{"compound": "mercury zinc sulfide HgZn2S3", "space_group": "P3m1", "system": "(11-20) surface plane, 5.8 Å thin film", "method": "HISS", "theoretical direct gap Eg,dir [eV]": 3.198}